DFT results

| Compound | Space group | System | Theory | Remark | Result |
|---|---|---|---|---|---|
| SrAu2Cd | R-3m | - | SOGGA11 | - | near-Fermi-level density of states (DOS, window half-width ≈ 0.2 eV) 0.429 states/eV per atom; mean Fermi speed 8.241 10⁵ m/s |
| Ag4Cu | I4/mmm | - | r2SCAN | - | near-Fermi-level density of states (DOS, window half-width ≈ 0.2 eV) 0.262 states/eV per atom |
| MgNY3 | Pm-3m, no. 221 | -3% biaxial strain in the (001) plane | r2SCAN | doubtful: the average over energy may be far from the value at the Fermi level itself, and can even change the other way | near-Fermi-level density of states (DOS, window half-width ≈ 0.2 eV) 0.909 states/eV per atom |
| InVZr2 | P4/mmm, no. 123 | - | PBEsol | - | near-Fermi-level density of states (DOS, window half-width ≈ 0.2 eV) 1.177 states/eV per atom; mean Fermi speed 2.571 10⁵ m/s; polycrystalline shear modulus in the Voigt-Reuss-Hill approximation 36.69 GPa; VRH Young's modulus 99.37 GPa; second-order elastic constant C11 158.4 GPa; second-order elastic constant C12 97.47 GPa |
| GePdRu | P6_3/mmc, no. 194 | - | vdW-DF3-opt1 | - | near-Fermi-level density of states (DOS, window half-width ≈ 0.2 eV) 0.773 states/eV per atom |
| ScNb2Si2 | P4/mbm | - | LDA | - | near-Fermi-level density of states (DOS, window half-width ≈ 0.2 eV) 0.466 states/eV per atom |
| Al4Cu2Ir | Cmmm, no. 65 | - | OFR2 | - | near-Fermi-level density of states (DOS, window half-width ≈ 0.2 eV) 0.239 states/eV per atom |
| AgAlIrMg | F-43m, no. 216 | - | WC | - | near-Fermi-level density of states (DOS, window half-width ≈ 0.2 eV) 0.356 states/eV per atom; mean Fermi speed 8.386 10⁵ m/s |
| Pd2Ta3Zn | P4mm, no. 99 | on the lattice of Zr3Pd2Zn | r2SCAN+D3(BJ) | - | near-Fermi-level density of states (DOS, window half-width ≈ 0.2 eV) 0.682 states/eV per atom |
| Ag2CaIn | Fm-3m, no. 225 | - | HISS | - | near-Fermi-level density of states (DOS, window half-width ≈ 0.2 eV) 0.350 states/eV per atom |
| BCaIr | P-6m2, no. 187 | - | rVV10 | - | near-Fermi-level density of states (DOS, window half-width ≈ 0.2 eV) 0.365 states/eV per atom; mean Fermi speed 5.399 10⁵ m/s |
| InIrZnZr | F-43m, no. 216 | +2% uniaxial strain along [110], other dimensions held | WC | - | near-Fermi-level density of states (DOS, window half-width ≈ 0.2 eV) 0.263 states/eV per atom; mean Fermi speed 2.778 10⁵ m/s |
| In3BSbAs3 | R3m | - | optB86b-vdW | - | near-Fermi-level density of states (DOS, window half-width ≈ 0.2 eV) 0.034 states/eV per atom |
| Au2Nb3 | I4/mmm, no. 139 | +1.5% uniaxial strain along [100] | HSE06 | - | near-Fermi-level density of states (DOS, window half-width ≈ 0.2 eV) 0.515 states/eV per atom; ΔE vs. the undeformed cell 2.041 meV/atom; σ_uniaxial (tensile > 0) 2.406 GPa |
| Ca2HfP4Zr | P2/m, no. 10 | - | r2SCAN | - | near-Fermi-level density of states (DOS, window half-width ≈ 0.2 eV) 0.103 states/eV per atom |
| AlCoNbNi | F-43m, no. 216 | +2% uniaxial strain along [111], other dimensions held | PBEsol | - | near-Fermi-level density of states (DOS, window half-width ≈ 0.2 eV) 1.016 states/eV per atom; mean Fermi speed 2.088 10⁵ m/s; spin polarization near EF -19.78 %; maximum spin magnetic moment on a single atom 0.469 μ_B; ΔE vs. the undeformed cell 4.871 meV/atom; σ_uniaxial (tensile > 0) 5.396 GPa |